addition reaction Nb((CH3)3CN)(N(CH3)2)3(g) + H2O(g) → Nb((CH3)3CNH)(N(CH3)2)3(OH)(g) / ωB97M-V//ωB97X-D3(BJ) (remark: not checked against measurements) / H(TS) − H(separated reactants) at 298 K on the singlet (S = 0) surface 27.0 kJ mol⁻¹
the aqueous reaction H3PO4 + Zn(OH)(OSn(OH)3)(H2O)2 → Zn(OH)(OP(O)(OH)2)(H2O)2 + Sn(OH)4, undissociated molecules at 1 mol/L in pure water, no explicit solvent / DLPNO-CCSD(T)/CBS//B3LYP-D4 plus ωB97M-V/SMD solvation (remark: checked against only a few measurements) / ΔrG(25 °C) -70.6 kJ mol⁻¹
amorphous sp²-BN, reaction B-N + H2 → B-H + H-N of one molecule with one B-N bond, lowest found in a search over such bonds / PBE0-D3(BJ) on r2SCAN+rVV10 geometries (remark: barely checked against measurements; the glass is a bond-switching model; probably about 0.2 eV too low, to judge by coupled cluster on molecules; the H passes by way of another atom) / energy of the transition state with respect to the separated reactants (free molecule and glass) 0.12 eV
WZ GaN(0001) between (0001)-oriented titanium plates with no voltage across them, 8 cation planes thick, hcp Ti strained to fit the film, single domain / r2SCAN+rVV10 (remark: not checked against measurements) / minimum principal strain of the electrode matched to the film (tensile positive) -4.1 % / upper principal value of the electrode's lattice-mismatch strain when fitted to the film (positive if stretched) -4.1 %
In-Ga-Zn oxide (amorphous, 2:2:1 metal atomic ratio), In atom (bonded to 6 O; to 5 O without the defect; 2.66 Å from the defect) at interstitial H (charge -1; as a hydroxyl; nearest metals Zn at 2.6 Å, In at 2.7 Å, In at 2.8 Å, In at 3.0 Å and Ga at 3.2 Å) / r²SCAN (remark: not checked against measurements; a learned potential made the glass; metals trap two of the electrons, and in HSE06 such forms are almost never as stable as charge +1; includes a lasting rearrangement of the glass; without the cell's charged background, about 0.2 eV higher per unit of positive charge; with the core hole its sign may differ) / initial-state In 1s binding energy relative to the average for indium in the defect-free film -0.14 eV / initial-state In 1s core-level shift (CLS) from the same atom's binding energy in the pristine structure -0.28 eV
gas-phase dissociative electron attachment e⁻ + Y(EtCp)2 → Y(EtCp)⁻ + EtCp / PBE0-D3(BJ)//ωB97X-D3(BJ) (remark: not checked against measurements) / thermochemical onset at 0 K 3.62 eV
gaseous MoCl2(OMe), name: dichloro(methoxo)molybdenum / PBE0-D3(BJ)//ωB97X-D3(BJ) (remark: not checked against measurements) / IP_vert 8.66 eV / adiabatic ionisation energy 7.98 eV / EA_vert 0.93 eV / EA_ad 1.63 eV / vertical electron detachment energy of the anion 2.61 eV
3R-Ta2CS2 [R-3m], r2SCAN structure / LAK + Boltzmann transport with a constant relaxation time (remark: the same calculation in r2SCAN missed its lab check on Hall coefficients for a constant mean free path; without dispersion, so weakly bound layers or chains may lie too far apart; so anisotropic that a polycrystal's value can lie far from the mean; numerically unsure, as it hardly conducts in one direction) / ordinary RH at 295 K (H ∥ a, low-field limit, negative if electron-like) 5.21 ×10⁻¹⁰ m³/C / ordinary weak-field Hall coefficient at 295 K with the field along the c axis (negative for electron-like carriers) -0.818 ×10⁻¹⁰ m³/C / low-field ordinary Hall constant at 295 K, averaged over field directions (positive if hole-like) 3.20 ×10⁻¹⁰ m³/C
amorphous TiO2 with 4.1 OH per nm², HfCl4 adsorbed on a full inhibitor layer of acetylacetone (enol) (bound by Hacac + OH* → C5H7O2* + H2O; 2.0 per nm²), less one molecule per cell,, 1.46 nm² cell, gas at 10 Pa / transition-state theory on ωB97M-V//r2SCAN+rVV10 (remark: not checked against measurements; a better pose may have been missed; one patch of a glass that a learned potential made; with estimated vibrations) / log10(equilibrium coverage) of the molecularly adsorbed species at 250 °C, as a fraction of sites and with reactions neglected 0.0
TaCl5 on the clean bixbyite Y2O3(111) surface, coverage 0.52 per nm², intact / r2SCAN+rVV10 / total Bader charge summed over the adsorbate atoms, net of nuclear charge -0.43 e / adsorption-induced change in vacuum level, ΔE_vac 0.66 eV
gas-phase dissociative electron attachment e⁻ + In(C5Me5)Me2 → InMe2 + C5Me5⁻ / ωB97M-V//ωB97X-D3(BJ) (remark: not checked against measurements) / thermochemical onset at 0 K 1.04 eV
Sb substituting for Si at the Σ9 (221)[1-10] symmetric tilt grain boundary in fluorite CoSi2, one solute atom per 1.27 nm² / GGA-PBEsol (remark: not checked against measurements) / Rice-Wang strengthening energy per solute atom (positive = strengthening, negative = embrittling), solute in its most stable site on either fracture surface -1.55 eV